Calculations on the reaction O-H* + Ru(EtCp)(NC4H4) → O-Ru(EtCp)* + pyrrole (Ru(EtCp)(NC4H4) = (ethylcyclopentadienyl)(pyrrolyl)ruthenium) at a full inhibitor layer of bis(dimethylamino)dimethylsilane (bound by SiMe2(NMe2)2 + H* → SiC4H12N* + C2H7N; 0.7 per nm²) on methylated a-SiO₂ (SiOCH model) with 2.8 Si-CH₃ and 1.4 OH per nm² (1.45 nm² cell, gas at 10 Pa) with transition-state theory on r2SCAN+rVV10 (remark: not checked against measurements; from a constrained structure, not a true saddle; one patch of a glass that a learned potential made; the slab may have a lower form; the true top may be higher; with estimated vibrations) yield a log10 of the net rate per site in s⁻¹, ignoring competing reactions (150 °C) of -12.9, a log10 of the net rate per site in s⁻¹, ignoring competing reactions (250 °C) of -9.8 and a log10 of the net rate per site in s⁻¹, ignoring competing reactions (350 °C) of -7.8.